DFT results

Task: estimate the PBEsol on r²SCAN+rVV10 geometries result for the Mo/o-Hf0.5Zr0.5O2/Mo stack in short circuit ((001)-oriented Pca2_1 film, (110)-oriented metal) (8 cation planes thick, ordered alloy, bcc Mo strained to fit the film, abrupt single-domain model, polarization counted from cubic fluorite, with V in place of all the outermost cations and 1/2 O added for each outermost cation at its top interface, polarized away from the top interface) (remark: not checked against measurements; sensitive to spin).
Answer: internal electric field along the film normal (positive along the polarization) -3.9 MV/cm

Q: What does PBEsol on r²SCAN+rVV10 geometries give for a metal–ferroelectric–metal stack (P4mm PbZr0.5Ti0.5O3 (001) film, CoAl (001) electrodes with Co termination, short-circuited) (16 cation planes thick, ending in (Zr,Ti)O2 below and PbO above, ordered alloy, CsCl-type CoAl strained to fit the film, abrupt single-domain model, polarized toward the top interface) (remark: not checked against measurements; sensitive to spin)?
A: The internal electric field along the film normal (positive along the polarization) is -2.6 MV/cm.

Q: What does LDA on r²SCAN+rVV10 geometries give for a tetragonal BaTiO3(001) thin film (space group P4mm) with platinum (001) top and bottom electrodes shorted together (17 cation planes thick, ending in TiO2, fcc Pt strained to fit the film, abrupt single-domain model, with Sn in place of all the outermost cations at its top interface, polarized toward the top interface, reached by spontaneous reversal from the opposite polarity) (remark: not checked against measurements)?
A: The internal electric field along the film normal (positive along the polarization) is 2.9 MV/cm.

Q: What does RPBE on r²SCAN+rVV10 geometries give for a shorted capacitor of wurtzite ZnO (0001) between Ti(0001) electrodes (8 cation planes thick, hcp Ti strained to fit the film, single domain) (remark: not checked against measurements; an electrode reconstructed; an interface reacted; carriers spilled into the film in r2SCAN+rVV10, so barriers and fields reflect a pinned band edge, not the interface)?
A: The internal electric field along the film normal (positive along the polarization) is 3.2 MV/cm.

Task: estimate the LDA on r²SCAN+rVV10 geometries result for a t-phase (P42/nmc) ZrO2(100) capacitor with shorted top and bottom Rh(110) electrodes (8 cation planes thick, clamped to the polar phase's lattice, pseudocubic indices, fourfold axis in the plane along the polar phase's long axis, fcc Rh strained to fit the film, abrupt single-domain model) (remark: not checked against measurements).
Answer: electric field across the film thickness (magnitude) 0.0 MV/cm

Q: What does PBEsol on r²SCAN+rVV10 geometries give for a shorted capacitor of polar (Pca21) Hf0.5Zr0.5O2 (001) between Si-ended CoSi2(001) electrodes (8 cation planes thick, ordered alloy, fluorite-type CoSi2 strained to fit the film, abrupt single-domain model, polarization counted from cubic fluorite, with 1/2 O removed and 1/2 F added for each outermost cation at its top interface, polarized away from the top interface) (remark: not checked against measurements; the electrode is strained by up to 5.1%)?
A: The internal electric field along the film normal (positive along the polarization) is 1.8 MV/cm.

Q: What does TASK on r²SCAN+rVV10 geometries give for a zero-bias junction of FE Hf0.5Zr0.5O2(001) (Pca2_1) with O-terminated RuO2(100) on both sides (8 cation planes thick, ordered alloy, rutile RuO2 strained to fit the film, abrupt single-domain model, polarization counted from cubic fluorite, with 1/2 O removed and 1/2 N added for each outermost cation at its top interface, polarized away from the top interface) (remark: not checked against measurements; an electrode reconstructed; sensitive to spin)?
A: The internal electric field along the film normal (positive along the polarization) is -6.0 MV/cm.

Task: estimate the LDA on r²SCAN+rVV10 geometries result for a shorted capacitor of wurtzite ZnO (0001) between Zr(0001) electrodes (8 cation planes thick, hcp Zr strained to fit the film, single domain) (remark: not checked against measurements; an interface reacted; sensitive to the k-mesh; a band edge is near the Fermi level in r2SCAN+rVV10, so carriers may spill into the film).
Answer: internal electric field along the film normal (positive along the polarization) -0.1 MV/cm

Task: estimate the RPBE on r²SCAN+rVV10 geometries result for a shorted parallel-plate capacitor made of (0001)-oriented WZ AlN and (111)-oriented, titanium-terminated TiN electrodes (8 cation planes thick, rock-salt TiN strained to fit the film, abrupt single-domain model, with 1/3 N removed for each outermost cation at its top interface, polarized away from the top interface) (remark: not checked against measurements).
Answer: internal electric field along the film normal (positive along the polarization) 6.9 MV/cm

Q: What does LDA on r²SCAN+rVV10 geometries give for a shorted capacitor of polar (Pca21) Hf0.5Zr0.5O2 (001) between Ta-ended TaN(111) electrodes (8 cation planes thick, ordered alloy, rock-salt TaN strained to fit the film, abrupt single-domain model, polarization counted from cubic fluorite, with 1/2 O added for each outermost cation at its top interface, polarized toward the top interface) (remark: not checked against measurements; an electrode reconstructed)?
A: The internal electric field along the film normal (positive along the polarization) is 0.6 MV/cm.

Task: estimate the LDA on r²SCAN+rVV10 geometries result for a tetragonal KNbO3(001) thin film (space group P4mm) with silver (001) top and bottom electrodes shorted together (17 cation planes thick, ending in NbO2, fcc Ag strained to fit the film, started as one domain, polarity named as it started) (remark: not checked against measurements; the film split into two opposed domains, so its polarization and field are only means; sensitive to the k-mesh; carriers spilled into the film in r2SCAN+rVV10, so barriers and fields reflect a pinned band edge, not the interface; rough, as the potential in the film isn't linear).
Answer: internal electric field along the film normal (positive along the polarization) 0.1 MV/cm

Task: estimate the RPBE on r²SCAN+rVV10 geometries result for a tetragonal KNbO3(001) thin film (space group P4mm) with platinum (001) top and bottom electrodes shorted together (16 cation planes thick, ending in NbO2 below and KO above, fcc Pt strained to fit the film, abrupt single-domain model, polarized toward the top interface, reached by spontaneous reversal from the opposite polarity) (remark: not checked against measurements; a band edge is near the Fermi level in r2SCAN+rVV10, so carriers may spill into the film).
Answer: internal electric field along the film normal (positive along the polarization) 0.1 MV/cm

Q: What does RPBE on r²SCAN+rVV10 geometries give for the Ru/o-Hf0.5Zr0.5O2/Ru stack in short circuit ((111)-oriented Pca2_1 film, (0001)-oriented metal) (6 cation planes thick, ordered alloy, hcp Ru strained to fit the film, abrupt single-domain model, polarization counted from cubic fluorite, with Sc in place of all the outermost cations and 1/2 O removed for each outermost cation at its top interface, polarized toward the top interface) (remark: not checked against measurements)?
A: The internal electric field along the film normal (positive along the polarization) is 2.2 MV/cm.

Task: estimate the PBEsol on r²SCAN+rVV10 geometries result for a shorted capacitor of tetragonal (P42/nmc) Hf0.5Zr0.5O2 (100) between RuAl(110) electrodes (8 cation planes thick, ordered alloy, clamped to the polar phase's lattice, pseudocubic indices, fourfold axis in the plane along the polar phase's long axis, CsCl-type RuAl strained to fit the film, abrupt single-domain model) (remark: not checked against measurements).
Answer: electric field across the film thickness (magnitude) 0.1 MV/cm

Q: What does LDA on r²SCAN+rVV10 geometries give for the W/o-Hf0.5Zr0.5O2/W stack in short circuit ((001)-oriented Pca2_1 film, (110)-oriented metal) (8 cation planes thick, ordered alloy, bcc W strained to fit the film, abrupt single-domain model, polarization counted from cubic fluorite, with Pt in place of the metal of the electrode's first plane at its top interface, polarized toward the top interface) (remark: not checked against measurements; an electrode reconstructed)?
A: The internal electric field along the film normal (positive along the polarization) is 7.4 MV/cm.

Task: estimate the r²SCAN+rVV10 result for the Ru/o-ZrO2/Ru stack in short circuit ((111)-oriented Pca2_1 film, (0001)-oriented metal) (6 cation planes thick, hcp Ru strained to fit the film, abrupt single-domain model, polarization counted from cubic fluorite, with 1 O removed for each outermost cation at its top interface, polarized away from the top interface) (remark: not checked against measurements).
Answer: internal electric field along the film normal (positive along the polarization) 2.7 MV/cm

Q: What does PBEsol on r²SCAN+rVV10 geometries give for a shorted capacitor of wurtzite Al0.67Sc0.33N (0001) on Mo(110) and under W(110) (8 cation planes thick, ordered alloy with zigzag chains of the rarer cation, bcc Mo and bcc W strained to fit the film, abrupt single-domain model, polarized toward the top interface) (remark: not checked against measurements)?
A: The internal electric field along the film normal (positive along the polarization) is 2.2 MV/cm.

Task: estimate the LDA on r²SCAN+rVV10 geometries result for a wurtzite Al0.67Sc0.33N(0001) capacitor with short-circuited Mo(110) electrodes (8 cation planes thick, ordered alloy with zigzag chains of the rarer cation, at +2% biaxial strain, bcc Mo strained to fit the film, abrupt single-domain model) (remark: not checked against measurements; the electrode is strained by up to 5.7%).
Answer: internal electric field along the film normal (positive along the polarization) 1.2 MV/cm